DFT results

With LAK on r2SCAN geometries, we obtain for a hydroxyl's H at interstitial H (charge +1) in non-crystalline InGaZnO4 (remark: such values missed their lab check, which had only other elements; a learned potential made the glass; some sites aren't minima in HSE06; some sites include a lasting rearrangement of the glass) a ²H quadrupole coupling constant magnitude C_Q averaged over the 4 sites where the parent O is coordinated by 2 In of 0.251 MHz, a mean magnitude of the ²H quadrupolar coupling constant C_Q over the 7 sites whose O is bonded to 2 In and 1 Ga of 0.260 MHz and a mean magnitude of the ²H quadrupolar coupling constant C_Q over the 9 sites whose O is bonded to 1 In and 1 Ga of 0.191 MHz.